polar orthorhombic hafnium dioxide in Pca2₁, #29, F–O complex (F_{O}–Oᵢ) by DFT-r2SCAN (remark: F_O–O_i(-1) has rearranged away from the named sites) => binding energy (positive if they attract) (F_O(+1) + O_i(-2) → F_O–O_i(-1)) 1.07 eV